Within ωB97M-V/SMD//B3LYP-D4, Y-O bond breaking by HCl(aq) in Y2O3 modeled as an Y(OH)F(H2O)-OY(OH)2(H2O) cluster (3 additional explicit water molecules, 1 M preassociated etchant, incoming ligand binds to the metal first) (remark: this method missed its lab check; the change with temperature is unreliable; the metal has fewer neighbors than in many solids, so may react far more easily than its film; the metal may hold too few waters; ωB97M-V's barriers on metals are below measured ones; forms with a further bridge, which can be much lower, were left out) is found to have a ΔG‡(80 °C, largest rise from reactants or any earlier minimum) of 52.6 kJ/mol and a common logarithm of the transition-state theory (TST) rate per bond per second with 1 molar pre-associated etchant at 80 °C of 5.1.
Within ωB97M-V/SMD//B3LYP-D4, the aqueous cleavage of the Si-H bond of Si(OSiH3)(SiH3)(OH)-H (a cluster model of silicon with oxygen) by HF2⁻ (3 additional explicit water molecules, 1 M etchant, associative mechanism) (remark: this method missed its lab check; the change with temperature is unreliable) is found to have a ΔG‡(80 °C, largest rise from reactants or any earlier minimum) of 53.4 kJ/mol and a log10 of the Eyring rate constant per bond (s⁻¹) at 80 °C and 1 M etchant of 5.0.
Within ωB97M-V/SMD//B3LYP-D4, the cleavage of the Ga–O bond by aqueous HF2⁻ in the GaF2(H2O)-OGa(OH)2(H2O) cluster model of Ga2O3 (3 additional explicit H₂O, etchant at 1 mol L⁻¹, path starting with binding of the new group at the metal center) (remark: this method missed its lab check; the change with temperature is unreliable; the metal has fewer neighbors than in many solids, so may react far more easily than its film; the metal may hold too few waters; ωB97M-V's barriers on metals are below measured ones; forms with a further bridge, which can be much lower, were left out) is found to have a ΔG‡(80 °C, largest rise from reactants or any earlier minimum) of 34.3 kJ/mol and a log10 of the Eyring rate constant per bond (s⁻¹) at 80 °C and 1 M etchant of 7.8.
F⁻ attack on a Si(OH)3-OSiH3 cluster representing SiO2 with Si–O bond rupture in aqueous medium (no further explicit waters, etchant at 1 mol/L, associative path) was studied in ωB97M-V/SMD//B3LYP-D4 (remark: this method missed its lab check; the change with temperature is unreliable; with so few waters the separated reactants lie too high, so the etchant seems too reactive), where its ΔG‡(80 °C, largest rise from reactants or any earlier minimum) equals 43.6 kJ/mol and its log10 of the Eyring rate constant per bond (s⁻¹) at 80 °C and 1 M etchant equals 6.4.
Within ωB97M-V/SMD//B3LYP-D4, the aqueous Si(NHSiH3)(OSiH3)(OH)-OSiH3 + HF reaction (Si–O cleavage, silicon oxynitride cluster model) (3 additional explicit water molecules, 1 M etchant, associative mechanism) (remark: this method missed its lab check; the change with temperature is unreliable) is found to have a ΔG‡(80 °C, largest rise from reactants or any earlier minimum) of 66.2 kJ/mol and a log10 of the Eyring rate constant per bond (s⁻¹) at 80 °C and 1 M etchant of 3.1.
the aqueous cleavage of the Si-O bond of Si(CH3)3-OSi(CH3)2(OSi(CH3)3) by acid hydrolysis with H3O⁺ (3 further explicit waters, etchant at 1 mol/L, direct path with no adduct) was studied in ωB97M-V/SMD//B3LYP-D4 (remark: this method missed its lab check; the change with temperature is unreliable; probably too high, as the hydronium must stay beside the bond), where its ΔG‡(80 °C, largest rise from reactants or any earlier minimum) equals 93.1 kJ/mol, its log10 of the Eyring rate constant per bond (s⁻¹) at 80 °C and 1 M etchant equals -0.9, its ΔG‡(160 °C, largest rise from reactants or any earlier minimum) equals 105.8 kJ/mol and its log10 of the Eyring rate constant per bond (s⁻¹) at 160 °C and 1 M etchant equals 0.2.
Within ωB97M-V/SMD//B3LYP-D4, the aqueous reaction of the OH⁻ ion with Si(OH)3-OB(OH)2 (a model cluster for borosilicate glass) that breaks the Si–O bond (3 additional explicit water molecules, 1 M etchant, associative mechanism) (remark: this method missed its lab check; the change with temperature is unreliable) is found to have a ΔG‡(80 °C, largest rise from reactants or any earlier minimum) of 57.5 kJ/mol and a log10 of the Eyring rate constant per bond (s⁻¹) at 80 °C and 1 M etchant of 4.4.
Zr-N cleavage by F⁻(aq) in Zr(OH)3-NH2 (oxidized Zr nitride surface, cluster model) (3 additional explicit H₂O, etchant at 1 mol L⁻¹, path starting with binding of the new group at the metal center) was studied in ωB97M-V/SMD//B3LYP-D4 (remark: this method missed its lab check; the change with temperature is unreliable; the metal has fewer neighbors than in many solids, so may react far more easily than its film; the metal may hold too few waters; ωB97M-V's barriers on metals are below measured ones), where its ΔG‡(80 °C, largest rise from reactants or any earlier minimum) equals 40.1 kJ/mol and its log10 of the Eyring rate constant per bond (s⁻¹) at 80 °C and 1 M etchant equals 6.9.
Within ωB97M-V/SMD//B3LYP-D4, the aqueous cleavage of the Zn-O bond of Zn(OH)(H2O)2-OGa(OH)2(H2O) (a cluster model of an oxide of In, Ga, Zn or Sn, such as IGZO or ITO) by OH⁻ (3 further explicit waters, etchant at 1 mol/L, hydrolysis) (remark: this method missed its lab check; the change with temperature is unreliable; the metal has fewer neighbors than in many solids, so may react far more easily than its film; the metal may hold too few waters; ωB97M-V's barriers on metals are below measured ones; forms with a further bridge, which can be much lower, were left out) is found to have a ΔG‡(80 °C, largest rise from reactants or any earlier minimum) of 27.9 kJ/mol and a log10 of the Eyring rate constant per bond (s⁻¹) at 80 °C and 1 M etchant of 8.7.
the aqueous etching reaction in which HF acts with HCl to split the Si–N bond of Si(OH)3-NH2 (a model cluster for Si3N4) (with 3 extra water molecules treated explicitly, 1 mol L⁻¹ preassembled etchant, via an associative pathway) was studied in ωB97M-V/SMD//B3LYP-D4 (remark: this method missed its lab check; the change with temperature is unreliable; ωB97M-V's Si-N barriers are far below those from measured etch rates), where its ΔG‡ at 80 °C (maximum rise in G from the reactants or any prior on- or off-path minimum) equals 18.3 kJ/mol and its common logarithm of the transition-state theory (TST) rate per bond per second with 1 molar pre-associated etchant at 80 °C equals 10.2.
Within ωB97M-V/SMD//B3LYP-D4, F⁻ attack on a Si(GeH3)3-GeH3 cluster representing SiGe with Si–Ge bond rupture in aqueous medium (3 additional explicit water molecules, 1 M etchant, associative mechanism) (remark: this method missed its lab check; the change with temperature is unreliable; ωB97M-V's barriers for Ge and SiGe are far above those from measured etch rates) is found to have a ΔG‡(80 °C, largest rise from reactants or any earlier minimum) of 114.7 kJ/mol and a log10 of the Eyring rate constant per bond (s⁻¹) at 80 °C and 1 M etchant of -4.1.
Within ωB97M-V/SMD//B3LYP-D4, Ge-Ge cleavage by HF2⁻(aq) in SiGe modeled as the GeH(SiH3)2-GeH3 cluster (extra explicit H2O: 3, etchant: 1 mol/L, pathway: direct, no adduct) (remark: this method missed its lab check; the change with temperature is unreliable; ωB97M-V's barriers for Ge and SiGe are far above those from measured etch rates) is found to have a ΔG‡(80 °C, largest rise from reactants or any earlier minimum) of 169.3 kJ/mol and a log10 of the Eyring rate constant per bond (s⁻¹) at 80 °C and 1 M etchant of -12.2.
Within ωB97M-V/SMD//B3LYP-D4, the aqueous cleavage of the Si-N bond of Si(NHSiH3)2(OH)-NHSiH3 (a cluster model of silicon nitride) by water (helped by ethylenediamine) (3 further explicit waters, etchant at 1 mol/L, associative path) (remark: this method missed its lab check; the change with temperature is unreliable; ωB97M-V's Si-N barriers are far below those from measured etch rates) is found to have a ΔG‡(80 °C, largest rise from reactants or any earlier minimum) of 76.0 kJ/mol and a log10 of the Eyring rate constant per bond (s⁻¹) at 80 °C and 1 M etchant of 1.6.
Within ωB97M-V/SMD//B3LYP-D4, the aqueous cleavage of the Si-O bond of Si(OH)2-O in the ring Si(OH)2O(Si(OH)2O)2 (a cluster model of strained SiO2) by HF2⁻ (3 additional explicit water molecules, 1 M etchant, associative mechanism) (remark: this method missed its lab check; the change with temperature is unreliable) is found to have a ΔG‡(80 °C, largest rise from reactants or any earlier minimum) of 49.0 kJ/mol and a log10 of the Eyring rate constant per bond (s⁻¹) at 80 °C and 1 M etchant of 5.6.
V-O bond breaking by HF(aq) in V2O5 modeled as a VO(OH)2-OVO(OH)2 cluster (3 additional explicit H₂O, etchant at 1 mol L⁻¹, path starting with binding of the new group at the metal center) was studied in ωB97M-V/SMD//B3LYP-D4 (remark: this method missed its lab check; the change with temperature is unreliable; the metal has fewer neighbors than in many solids, so may react far more easily than its film; the metal may hold too few waters; ωB97M-V's barriers on metals are below measured ones; forms with a further bridge, which can be much lower, were left out), where its ΔG‡(80 °C, largest rise from reactants or any earlier minimum) equals 68.0 kJ/mol and its log10 of the Eyring rate constant per bond (s⁻¹) at 80 °C and 1 M etchant equals 2.8.
Within ωB97M-V/SMD//B3LYP-D4, neutral Ge–O bond hydrolysis in GeCl2(OH)–OGeH3 (GeO2 cluster model) in water (associative pathway in pure water, 3 extra explicit H2O) (remark: this method missed its lab check; the change with temperature is unreliable) is found to have a ΔG‡(80 °C, largest rise from reactants or any earlier minimum) of 38.3 kJ/mol, a base-10 logarithm of the per-bond Eyring rate (s⁻¹) in neat water at 80 °C of 7.2, a ΔG‡(160 °C, largest rise from reactants or any earlier minimum) of 52.3 kJ/mol and a base-10 logarithm of the per-bond Eyring rate (s⁻¹) in neat water at 160 °C of 6.7.
the reaction of H2O2 with Ge(OH)2F–OGe(OH)3 (model compound for GeO2) in water that cleaves the Ge–O linkage but not the reagent's O–O bond (3 additional explicit water molecules, 1 M etchant, associative mechanism) was studied in ωB97M-V/SMD//B3LYP-D4 (remark: this method missed its lab check; the change with temperature is unreliable), where its ΔG‡(80 °C, largest rise from reactants or any earlier minimum) equals 49.8 kJ/mol and its log10 of the Eyring rate constant per bond (s⁻¹) at 80 °C and 1 M etchant equals 5.5.
Within ωB97M-V/SMD//B3LYP-D4, B-O bond breaking by HF(aq) in B2O3 modeled as a B(OH)2-OB(OH)2 cluster (3 additional explicit water molecules, 1 M etchant, associative mechanism) (remark: this method missed its lab check; the change with temperature is unreliable) is found to have a ΔG‡(80 °C, largest rise from reactants or any earlier minimum) of 59.2 kJ/mol and a log10 of the Eyring rate constant per bond (s⁻¹) at 80 °C and 1 M etchant of 4.1.
Within ωB97M-V/SMD//B3LYP-D4, aqueous Ge-H hydrolysis of the SiGe model cluster GeH(SiH3)2-H by H2O (direct reaction in pure water with 3 more waters included explicitly, no intermediate adduct) (remark: this method missed its lab check; the change with temperature is unreliable; ωB97M-V's barriers for Ge and SiGe are far above those from measured etch rates) is found to have a ΔG‡(80 °C, largest rise from reactants or any earlier minimum) of 197.5 kJ/mol, a base-10 logarithm of the per-bond Eyring rate (s⁻¹) in neat water at 80 °C of -16.3, a ΔG‡(160 °C, largest rise from reactants or any earlier minimum) of 211.2 kJ/mol and a base-10 logarithm of the per-bond Eyring rate (s⁻¹) in neat water at 160 °C of -12.5.
Within ωB97M-V/SMD//B3LYP-D4, the aqueous cleavage of the Si-O bond of Si(OH)2F-OSiH3 (a cluster model of SiO2) by H2SO4 (3 further explicit waters, etchant at 1 mol/L, its parts already together, associative path) (remark: this method missed its lab check; the change with temperature is unreliable) is found to have a ΔG‡(80 °C, largest rise from reactants or any earlier minimum) of 83.2 kJ/mol, a common logarithm of the transition-state theory (TST) rate per bond per second with 1 molar pre-associated etchant at 80 °C of 0.6, a ΔG‡(160 °C, largest rise from reactants or any earlier minimum) of 100.6 kJ/mol and a common logarithm of the transition-state theory (TST) rate per bond per second with 1 molar pre-associated etchant at 160 °C of 0.8.
W-O bond breaking by NH3(aq) in WO3 modeled as a WO2(OH)-OWO2OH cluster (3 additional explicit H₂O, etchant at 1 mol L⁻¹, path starting with binding of the new group at the metal center) was studied in ωB97M-V/SMD//B3LYP-D4 (remark: this method missed its lab check; the change with temperature is unreliable; the metal has fewer neighbors than in many solids, so may react far more easily than its film; the metal may hold too few waters; ωB97M-V's barriers on metals are below measured ones; forms with a further bridge, which can be much lower, were left out), where its ΔG‡(80 °C, largest rise from reactants or any earlier minimum) equals 69.3 kJ/mol and its log10 of the Eyring rate constant per bond (s⁻¹) at 80 °C and 1 M etchant equals 2.6.
the HF-assisted H2O2 oxidation of the Si-Si bond of the Si model cluster SiH2(SiH3)-SiH3 in aqueous solution (3 more explicit waters, c(etchant) = 1 mol/L, etchant preassembled, oxidation in one step) was studied in ωB97M-V/SMD//B3LYP-D4 (remark: this method missed its lab check; the change with temperature is unreliable), where its ΔG‡(80 °C, largest rise from reactants or any earlier minimum) equals 139.2 kJ/mol and its common logarithm of the transition-state theory (TST) rate per bond per second with 1 molar pre-associated etchant at 80 °C equals -7.7.
Within ωB97M-V/SMD//B3LYP-D4, Ge-Sn bond breaking by HF(aq) in GeSn modeled as a GeH3-SnH3 cluster (extra explicit H2O: 3, etchant: 1 mol/L, pathway: direct, no adduct) (remark: this method missed its lab check; the change with temperature is unreliable) is found to have a ΔG‡(80 °C, largest rise from reactants or any earlier minimum) of 152.1 kJ/mol and a log10 of the Eyring rate constant per bond (s⁻¹) at 80 °C and 1 M etchant of -9.6.
the aqueous oxidation of the Si-Ge bond of SiH-Ge at a corner of a ten-atom cage cut from silicon and capped with H, as on a (111) face, with Si elsewhere (a cluster model of SiGe) by HO2⁻ (3 additional explicit water molecules, 1 M etchant, stepwise oxidation) was studied in ωB97M-V/SMD//B3LYP-D4 (remark: this method missed its lab check; the change with temperature is unreliable; ωB97M-V's barriers for Ge and SiGe are far above those from measured etch rates), where its ΔG‡(80 °C, largest rise from reactants or any earlier minimum) equals 70.9 kJ/mol and its log10 of the Eyring rate constant per bond (s⁻¹) at 80 °C and 1 M etchant equals 2.4.